Task: estimate the r2SCAN meta-GGA result for the (100) facet of YMn2Ge2 (space group I4/mmm, #139) (3.9 Å thick layer) (remark: doubtful).
Answer: vacuum work function 4.11 eV

Q: What does vdW-DF3-opt1 give for cubic Hf$_{2}$Rh$_{6}$C (space group Fm$\bar{3}$m)?
A: The computed band gap is 0.00 eV.

Q: What does TPSS give for Sb$_{\mathrm{Te}}$ (next to 1 Cd and 3 Zn) in monoclinic Cd$_{3}$HgZn$_{2}$Te$_{6}$ (space group Pm) (substituted fraction x = 1/12) (remark: doubtful: it includes the strain energy of another functional's geometry)?
A: The substitution energy E$_{sub}$ is 1.48 eV.

Q: What does MS-B86bl give for Sr6RhSb2 (space group P-62m) (remark: doubtful: it includes the strain energy of another functional's geometry)?
A: The ΔH$_{f}$ is -0.56 eV/atom.

Task: estimate the HSE06 hybrid DFT result for a (10$\bar{1}$0)-oriented hexagonal AuIn surface (space group P6$_{3}$/mmc) (slab thickness = 11.2 Å).
Answer: vacuum work function 3.99 eV

Task: estimate the N12 result for Mo$_{\mathrm{Mg}}$ in antifluorite Mg$_{2}$Ge (space group Fm$\bar{3}$m) (substituted fraction x = 1/32) (remark: doubtful: it includes the strain energy of another functional's geometry).
Answer: substitution energy E$_{sub}$ 2.19 eV

Q: What does r²SCAN+rVV10 give for Va$_{\mathrm{As}}^{0}$ (site 1 of 4) in triclinic Ga$_{3}$Al$_{2}$PAs$_{4}$ (space group P1) (30 atoms per supercell, pure elements as reference) (remark: doubtful: it includes the strain energy of another functional's geometry)?
A: The defect formation enthalpy ΔH$_{f}$ is 4.30 eV.

Task: estimate the HISS result for the (10-11) surface of Pd6Ga8Al (space group R-3) (11.7 Å film).
Answer: vacuum work function 4.40 eV

Q: What does HSE06 hybrid DFT give for cubic AuNiSb (space group F$\bar{4}$3m)?
A: The computed band gap is 0.00 eV.

Q: What does PET-OMat-S (machine-learned potential) give for Ga$_{\mathrm{Pb}}$ in triclinic Pb$_{2}$Ti$_{3}$O$_{8}$ (space group P$\bar{1}$) (substituted fraction x = 1/4)?
A: The substitution energy E$_{sub}$ is 0.16 eV.

Task: estimate the r2SCAN meta-GGA result for a neutral Mo vacancy (site 4 of 4) in Mo4S7Te (space group P3m1) (36-atom cell) (remark: doubtful).
Answer: total spin moment m$_{s}$ of the cell 0.320 μ_B and largest on-site spin moment 0.085 μ_B

Task: estimate the DFT (PBEsol) result for the (110) surface of MnCu2Al Heusler alloy (space group Fm-3m) (4.1 Å film) (remark: doubtful).
Answer: spin polarization P close to the Fermi level -3.01 %